Computed values

HSE06 on r2SCAN geometries run on amorphous InGaZnO4, Zn atom (bonded to 4 O at 1.93 to 2.07 Å), defect-free, quenched sample 6 (remark: such values missed their lab check; a learned potential made the glass) finished: ⁶⁷Zn quadrupolar coupling constant C_Q = 19.7 MHz